DFT results

Crystal	Space group	Functional	Result
Ni3Ca2Sr2C5	C2/m	r2SCAN meta-GGA	imaginary part of the dielectric constant due to interband transitions at 3 eV 7.1; imaginary part of the dielectric constant due to interband transitions at 5 eV 3.7
LaRhIrGa2	P4/nmm	r2SCAN meta-GGA	imaginary part of the dielectric constant due to interband transitions at 3 eV 16; imaginary part of the dielectric constant due to interband transitions at 5 eV 6.4
ZnCu4Sc	F-43m	r2SCAN meta-GGA	imaginary part of the dielectric constant due to interband transitions at 3 eV 11; imaginary part of the dielectric constant due to interband transitions at 5 eV 6.5
ordered PtIn0.5Ga1.5	Pmc21	r2SCAN meta-GGA	imaginary part of the dielectric constant due to interband transitions at 3 eV 14; imaginary part of the dielectric constant due to interband transitions at 5 eV 8.4
La8GeSe3S4	R-3m	r2SCAN+rVV10	imaginary part of the dielectric constant due to interband transitions at 3 eV 4.1; imaginary part of the dielectric constant due to interband transitions at 5 eV 5.9
Sn2Ga3NiSc3	P-62m	r2SCAN meta-GGA	imaginary part of the dielectric constant due to interband transitions at 0.5 eV 16; imaginary part of the dielectric constant due to interband transitions at 0.75 eV 14; imaginary part of the dielectric constant due to interband transitions at 1 eV 21; imaginary part of the dielectric constant due to interband transitions at 1.25 eV 29; imaginary part of the dielectric constant due to interband transitions at 1.5 eV 29; imaginary part of the dielectric constant due to interband transitions at 2 eV 20
AgCu2Ba	R-3m	r2SCAN meta-GGA	imaginary part of the dielectric constant due to interband transitions at 3 eV 5.8; imaginary part of the dielectric constant due to interband transitions at 5 eV 3.6
TaSe4	P4/mcc	r2SCAN meta-GGA	imaginary part of the dielectric constant due to interband transitions at 0.5 eV 18; imaginary part of the dielectric constant due to interband transitions at 0.75 eV 4.6; imaginary part of the dielectric constant due to interband transitions at 1 eV 2.2; imaginary part of the dielectric constant due to interband transitions at 1.25 eV 2.2; imaginary part of the dielectric constant due to interband transitions at 1.5 eV 11; imaginary part of the dielectric constant due to interband transitions at 2 eV 11
SnPdGd	Pnma	r2SCAN meta-GGA	imaginary part of the dielectric constant due to interband transitions at 3 eV 10; imaginary part of the dielectric constant due to interband transitions at 5 eV 8.7
Heusler Co2MnSb	Fm-3m	r2SCAN meta-GGA	imaginary part of the dielectric constant due to interband transitions at 0.5 eV 7.1; imaginary part of the dielectric constant due to interband transitions at 0.75 eV 1.8; imaginary part of the dielectric constant due to interband transitions at 1 eV 0.67; imaginary part of the dielectric constant due to interband transitions at 1.25 eV 0.65; imaginary part of the dielectric constant due to interband transitions at 1.5 eV 1.7; imaginary part of the dielectric constant due to interband transitions at 2 eV 7.0
ordered PdGe0.5Si0.5	Pmn21	r2SCAN meta-GGA	imaginary part of the dielectric constant due to interband transitions at 0.5 eV 51; imaginary part of the dielectric constant due to interband transitions at 0.75 eV 29; imaginary part of the dielectric constant due to interband transitions at 1 eV 23; imaginary part of the dielectric constant due to interband transitions at 1.25 eV 18; imaginary part of the dielectric constant due to interband transitions at 1.5 eV 18; imaginary part of the dielectric constant due to interband transitions at 2 eV 20
RhMn4V5	P4/mmm	r2SCAN meta-GGA	imaginary part of the dielectric constant due to interband transitions at 0.5 eV 74; imaginary part of the dielectric constant due to interband transitions at 0.75 eV 41; imaginary part of the dielectric constant due to interband transitions at 1 eV 29; imaginary part of the dielectric constant due to interband transitions at 1.25 eV 27; imaginary part of the dielectric constant due to interband transitions at 1.5 eV 25; imaginary part of the dielectric constant due to interband transitions at 2 eV 19